Ni6GeTe2 (space group I4mm)
functional: DFT-PBEsol
V/N: 14.1 Å3/atom

RhCo2Ni3Al6 (space group Amm2), neutral Al-on-Ni antisite (site 2 of 3), 24-atom cell, from the pure elements
functional: PET-OMat-S (machine-learned potential)
formation energy E_f: 1.74 eV

Nb14RuPt (space group Cmmm), neutral Nb vacancy (site 6 of 6), 32-atom cell
functional: DFT-r2SCAN
DOS within ~0.4 eV of EF: 0.942 states/eV per atom

Ni-Zn compound Ni4Zn (space group I4/m), (110) surface plane, 7.8 Å thick
functional: DFT-PBEsol
avg. NN distance rNN: 2.394 angstrom
slab thickness d between the centres of the outermost atoms: 6.781 angstrom
minimum nearest-neighbour distance: 2.357 angstrom